Simulation summary

We ran r2SCAN + spin-orbit coupling on electron transport in zinc aluminate spinel (Fd3̄m) and found that its Seebeck coefficient at 600 K (doping 1e+18 per cm³) is -457 μV/K, its Seebeck coefficient at 600 K (doping 1e+19 per cm³) is -263 μV/K and its Seebeck coefficient at 600 K (doping 1e+20 per cm³) is -100 μV/K.
We ran r²SCAN on Ta₂Ba₂O₇ (Cmcm) (for T = 300 K) and found that its cubic forces at classical thermal displacements percent of harmonic is 15, its four phonon percent of heat carrying phonons scattering is 7 and its tunnelling percent of conductivity is 14.
We ran r2SCAN+rVV10 and r2SCAN on SrGe₃Se₄ (Pm) and found that its mean electronic permittivity is 12.18.
We ran r²SCAN on Mn 2p in Heusler MnCo₂Si (Fm3̄m) (reference: ferromagnetic MnP, in space group 62) and found that its binding energy from the Fermi level is 638.42 eV, its binding energy shift is -0.28 eV, its initial state part of the shift is -0.88 eV and its screening part of the shift is 0.60 eV.
When electron transport in platinum pyrophosphate (PtP₂O₇) (P2₁/c) is calculated with HSE06 + spin-orbit coupling, the Seebeck coefficient at 300 K (doping 1e+18 per cm³) is -558 μV/K, the Seebeck coefficient at 300 K (doping 1e+19 per cm³) is -360 μV/K, the Seebeck coefficient at 300 K (doping 1e+20 per cm³) is -166 μV/K and the Seebeck coefficient at 300 K (doping 1e+21 per cm³) is -65 μV/K.
When Mg2CdZn2S5 (I-4m2) (at 600 K) is calculated with r²SCAN, the cubic forces at classical thermal displacements percent of harmonic is 30, the four phonon percent of heat carrying phonons scattering is 21 and the tunnelling percent of conductivity is 5.
When Ga₂BiS₄ (P4/nnc) (for T = 600 K) is calculated with r²SCAN, the lattice thermal conductivity is 2.2 W/(m K), the isotopically pure lattice thermal conductivity is 2.3 W/(m K), the lattice thermal conductivity in 100 nm grains is 1.6 W/(m K), the lattice thermal diffusivity is 1.4 mm²/s, the isochoric heat capacity is 1.62 MJ/(m³ K) and the heat capacity weighted anharmonic linewidth percent of frequency is 4.1.
We ran r2SCAN and r2SCAN+rVV10 on C₄H₆CdClN₂O₄P (P1̄) and found that its highest polar longitudinal frequency is 3497 cm-1.
We ran r2SCAN+U on iron(III) phosphite (Fe₂(HPO₃)₃) (P6₃/m) and found that its rms displacement at 298 K (Fe, c) is 0.074 Å, its rms displacement at 298 K (Fe, perpendicular to c) is 0.116 Å, its rms displacement at 298 K (H, c) is 0.181 Å, its rms displacement at 298 K (H, perpendicular to c) is 0.171 Å, its rms displacement at 298 K (P, c) is 0.088 Å and its rms displacement at 298 K (P, perpendicular to c) is 0.102 Å.
We ran r2SCAN+rVV10 and r2SCAN on Bi₄Te₃Se₃ (Cm) (remark: signs depend on the cell's orientation) and found that its piezoelectric stress coefficient (e31) is 0.03 C/m², its piezoelectric stress coefficient (e32) is -0.13 C/m², its piezoelectric stress coefficient (e33) is 0.11 C/m² and its piezoelectric stress coefficient (e35) is 0.07 C/m².
When Tl₂TeS₃ (Pnma) (for T = 300 K) is calculated with r2SCAN+rVV10, the frequency below which heat is carried in 100 nm grains (50%) is 23 cm-1 and the frequency below which heat is carried in 100 nm grains (90%) is 85 cm-1.
We ran r²SCAN on InPr₂Ge₂ (P4/mbm) and found that its plasma energy is 3.4 eV, its root mean square Fermi speed is 0.53 ×10⁶ m/s, its states of both spins at Fermi level is 0.41 per eV per atom, its electron phonon coupling lambda is 0.51, its transport electron phonon coupling is 0.53 and its phonon energy below which half of the transport coupling lies is 11 meV.